Calculated properties

monoclinic Na₂HgSnSe₂S₂ (space group C2) was studied in HSE06 (remark: doubtful: it includes the strain energy of another functional's geometry), where its Na₂HgSnSe₄–Na₂HgSnS₄ mixing energy (I-4 endmembers as reference) equals 3.062 meV/atom.